compound	symmetry	case	method	remark	result	experimental value
Al5 Cu1 Ir1 Ta1	P3m1	-	HSE06	-	N(E) within ~0.2 eV of E<sub>F</sub> 0.322 states/eV per atom	-
germanium carbide	P3m1	pressure: 10 GPa	GFN1-xTB (tight binding)	-	lowest optical-branch frequency at the BZ center (negative for an imaginary mode) 87.09 cm⁻¹	-
Ge2 Pd1 Pt1 Zr2	Pmc2<sub>1</sub>	-	r2SCAN	doubtful: it includes the strain energy of another functional's geometry	enthalpy of formation -1.0 eV atom⁻¹	-
zinc oxide	P6<sub>3</sub>mc	-	GW (G₀W₀@PBE)	-	calculated band gap E<sub>g</sub> 1.8 eV	ZnO (phase not stated): band gap 3.37 eV (direct, bulk, approximate)
Mg3 O8 Si2 Sn1	C2/m	-	DD-RSH-CAM	-	calculated band gap E<sub>g</sub> 4.4 eV	-
Co1 O4 V1	P2/c	-	HSE06	-	calculated band gap E<sub>g</sub> 1.6 eV	-
Cr1 Mo2 N4 Ru1	P-3m1	-	r2SCAN	-	atomic volume 10 Å³/atom	-
C15 YCo<sub>2</sub>	-	-0.8% biaxial strain parallel to (111)	mBEEF	-	magnetic moment 0.6 μ_B/atom	unstrained YCo2 (amorphous): saturation moment per atom 1.07 μB (per Co atom, extrapolated to 0 K)
Cu3AgCd2Si2S4Te4	C2	-	TASK	-	calculated E<sub>g</sub>^dir 1.168 eV	-
UIrSi	Pnma	+1.5% biaxial strain in the (001) plane	PBEsol	-	magnetic moment 0.4 μ_B/atom	-
Al2 Cu3 Ni2 Pt3	Pm	-	LDA	-	magnetic moment 0.1 μ_B/atom	-
Pd2 W3	I4/mmm	+1% biaxial strain parallel to (110)	HSE06	-	calculated band gap E<sub>g</sub> 0.0 eV	-